## WC-type molybdenum monocarbide, under +1.5% shear between [1-100] and [11-20]
PW91 results
calculated E_gap: 0.00 eV
experimental value: unstrained MoC (phase not stated): band gap 0 eV (a metal, no gap)

## Si3C5 (P-43m)
rSCAN results
atomic volume: 9.2 Å³/atom

## germanium(IV) sulfide (P4_2/nmc), -4.5% (001) biaxial strain
PBE+D3(BJ) results
relative change in the (001) interplanar spacing: 3.838 %

## FeCoB2 (P2_1/m), +2% strain applied along the [100] axis
LDA results
net magnetic moment μ: 0.27 μB/atom

## Mo3SnSe8 (Pmm2)
rev-vdW-DF2 results
atomic volume: 22.0 Å³/atom

## Ga2NAs (C2/m)
PBEsol results
electronic density of states near the Fermi level (within about 0.2 eV): 0.123 states/eV per atom

## W2Mo2Se7Te (Pm)
GFN1-xTB (tight binding) results
remark: doubtful: it relaxed to a cell whose proportions differ from the given one's by over 8%
hole effective mass (harmonic mean over directions): 0.730 m_e
shear modulus (VRH average): 37.76 GPa
VRH-averaged elastic modulus E: 92.15 GPa
ν (Hill average): 0.220

## MoSSe, two-dimensional crystal
LDA (VWN) results
calculated E_gap: 1.55 eV